First-principles data

According to HISS, the O interstitial near the SiO₂/4H-SiC(11̄00) interface (0.0 Å into the 4H-SiC from interface 2, bonded to 2 Si at charge +1, bonded to 2 Si at charge -2) (remark: one site in one model; a metastable level in HSE06; its rebonding leaves an atom further out short of a bond; the defect moves or rebonds away from this site; its depth differs with its charge; the same calculation in HSE06 missed its lab check) has a position of the -1/-2 charge transition level relative to the valence-band maximum of 4H-SiC of 2.31 eV.